DFT results

AlGa2LuO6 [R3] by PBEsol → density 7.083 g/cm³, mean distance to the nearest neighbour 1.941 Å, lattice constant a 5.091 Å, lattice constant c 13.70 Å